Calculated properties

| crystal | space group | case | method | result |
|---|---|---|---|---|
| In₅Se₈ | I4̄m2 | In-site Pb (6-fold site), 1/10 substitution | r²SCAN | a-axis lattice constant 7.944 Å; c-axis length 11.38 Å; ⟨dNN⟩ (dopant site, 6-fold coordination) 2.823 Å; volume change per atom 0.813 % |
| cadmium polonide | F4̄3m | neutral Cd self-interstitial, Cd-rich case, periodic cell with 32 atoms | r²SCAN | energy of formation 1.54 eV |